crystal & space group & case & theory & remark & formation energy [eV/atom] \\
\hline
Al$_8$PtNiCo$_4$Ru$_2$ & I4/mmm & - & LDA & - & -0.7 \\
Al$_2$AgCuS$_3$Te & P1 & - & r2SCAN & - & -0.8 \\
PtRbCsC$_2$ & P3m1 & - & PBEsol & - & 0.0 \\
Au$_2$Pd$_5$V & I4/mmm & - & r2SCAN-L & doubtful: it includes the strain energy of another functional's geometry & -0.1 \\
GeSiC2 & Ama2 & - & r2SCAN+SOC & doubtful: it includes the strain energy of another functional's geometry & 0.9 \\
Sn$_2$Hg$_2$Ag$_3$CuTe$_8$ & C2 & - & PBEsol & - & -0.1 \\
CdPo & F$\bar{4}$3m & - & PBEsol & - & -0.2 \\
MnBaP$_2$O$_7$ & P$\bar{1}$ & - & r2SCAN & - & -2.8 \\
PdFePt5 & Cm & - & SCAN+rVV10 & doubtful: it includes the strain energy of another functional's geometry & -0.2 \\
Pd$_2$Cr$_2$W$_3$MoN$_2$ & Fmmm & - & OFR2 & doubtful: it includes the strain energy of another functional's geometry & -0.1 \\
MoWSSe$_3$ & P2$_1$/m & atomically thin sheet, number of layers: 1 & TM & doubtful: it includes the strain energy of another functional's geometry & -0.7 \\
Zn$_3$Sr$_3$SiGe$_2$ & R32 & - & PBEsol & - & -0.5 \\
Bi$_2$Sn$_2$Cu$_3$Au & P3m1 & - & PBEsol & - & 0.0 \\
AgInP2Se6 & P-31c & sheet, 1 layer & PET-OMat-S (machine-learned potential) & doubtful: it includes the strain energy of another functional's geometry & -0.2 \\
RhSbS3 & P21/m & sheet, 1 layer & r2SCAN+D3(BJ) & - & -0.4 \\
WInO4 & Pmmm & - & LAK & doubtful: it includes the strain energy of another functional's geometry & -2.0 \\